Simulation summary

crystal & system & functional & remark & activation barrier relative to the adsorbed reactant [eV] & transition-state energy relative to the separately adsorbed products [eV] & apparent activation barrier, referenced to the gas-phase reactant [eV] \\
\hline
splitting of surface-bound N₂O into surface-bound NO and one nitrogen adatom on ruthenium (0001) precovered with methylcyclopentadienyl at an areal density of 1.9 nm⁻² & simulation cell of 1.59 nm² in the surface plane & optB88-vdW//rev-vdW-DF2 & the same calculation in rev-vdW-DF2 missed its lab check on clean surfaces' barriers & 0.14 & 2.31 & -1.26 \\